Compound  Symmetry  System  Theory  Result
Y₂Pt₄NiGa₃  C222  point defect Al_Pt (site 2 of 3), 1 out of 12  HSE06  N(E) within ~0.4 eV of EF 0.413 states/eV per atom
Ti₃Co₄Al  P4/mmm  -  PBEsol  N(E) within ~0.4 eV of EF 0.875 states/eV per atom; spin polarisation near the Fermi level 19.10 %; max. atomic spin moment ms 0.698 Bohr magnetons
La3Pt2AuIn3  P-62m  -  v2-sregTM  N(E) within ~0.4 eV of EF 0.609 states/eV per atom
Ta₃RhPt₂  P4/mmm  -  LDA (VWN)  N(E) within ~0.4 eV of EF 0.659 states/eV per atom